First-principles data

formula & space group & system & functional & remark & result & experiment \\
\hline
Cs4ZnP2 & R-3m & (0001) in-plane biaxial strain of -0.8% & PBEsol+D3(BJ) & - & calculated VBM–CBM gap 0.83 eV & - \\
MgZn5S4Se2 & P3m1 & - & r²SCAN & - & hole effective mass (harmonic mean over directions) 0.460 m0 & - \\
Li8SF6 & R-3 & - & r²SCAN+D4 & - & volume per atom 10.4 Å³ per atom & - \\
HgNi & Pm-3m & (001) in-plane biaxial strain of -2.25% & TPSS & - & density of electronic states g(E) within roughly 0.2 eV on either side of the Fermi level 0.596 states/eV per atom; average Fermi velocity 5.445 10⁵ m/s & - \\
Ba4AsCl5 & Immm & - & r²SCAN & - & formation energy per atom -2.55 eV/atom & - \\
Sc3Bi2Se & C2/m & - & r²SCAN & - & lattice constant a 7.156 Å; lattice parameter b 12.42 Å; c-axis lattice parameter 4.091 Å; crystallographic density Dx 7.031 g/cm^3; mean nearest-neighbor separation 2.866 Å; mean bond length at the Se site for 6-fold coordination 2.839 Å & - \\
PtSn2S3Se3 & P3m1 & - & rVV10 & - & formation energy per atom -0.38 eV/atom & - \\
Er3InO & Pm-3m & - & PBEsol & - & formation energy per atom -1.59 eV/atom & - \\
IrTeI & P3m1 & - & rev-vdW-DF2 & - & volume per atom 27.5 Å³ per atom & - \\
ε-Ag3Sn & Pmmn & +0.75% uniaxial strain along [010] & HISS & - & calculated VBM–CBM gap 0.00 eV & unstrained Ag3Sn (Pmmn): band gap = 0 eV (a metal, no gap) \\
TaIrRhZn & I-4m2 & +1.5% [001] uniaxial strain & LAK & - & calculated VBM–CBM gap 0.00 eV & - \\
magnesium tungstate & I41/a & - & r²SCAN & without LO-TO splitting & highest optical phonon frequency at Γ 905 cm⁻¹ & MgWO4 (wolframite, P2/c): highest zone-centre phonon = 916.8 cm⁻¹ (highest Raman-active mode (Ag); infrared modes not listed, Raman spectroscopy) \\
Sc2InO & R-3m & - & HISS & - & calculated VBM–CBM gap 0.00 eV & - \\
LaPdAl4Ge2 & R-3m & - & optPBE-vdW & - & volume per atom 20.9 Å³ per atom & - \\
CsIBr2 & R-3m & - & HSE06 & - & calculated lowest direct band-gap energy E_dir 3.325 eV; hole effective mass (harmonic mean over directions) 1.600 m0; VRH shear modulus G 3.43 GPa; VRH-averaged elastic modulus E 8.97 GPa; elastic stiffness constant C11 12.54 GPa; elastic stiffness constant C12 6.45 GPa & - \\
ZnPbP2 & I-42d & - & r²SCAN & - & crystallographic density Dx 5.818 g/cm^3; mean nearest-neighbor separation 2.439 Å; lattice constant a 5.740 Å; c-axis lattice parameter 11.59 Å; mean bond length at the Pb site for 4-fold coordination 2.620 Å & - \\